DFT results

Q: What does r²SCAN give for amorphous Zr37Y33La30 oxide (remark: a learned potential made the glass)?
A: The static dielectric constant is 22.621.

Task: estimate the r2SCAN+rVV10 result for a-Zr0.39La0.22Si0.2Y0.19O1.8 (remark: a learned potential made the glass; this method failed its lab check; its conductivities tend to be low).
Answer: Allen-Feldman thermal conductivity (100 K) 0.421 W/(m K), Allen-Feldman thermal conductivity (150 K) 0.575 W/(m K), Allen-Feldman thermal conductivity (200 K) 0.681 W/(m K), Allen-Feldman thermal conductivity (250 K) 0.755 W/(m K), Allen-Feldman thermal conductivity (400 K) 0.869 W/(m K) and Allen-Feldman thermal conductivity (500 K) 0.903 W/(m K)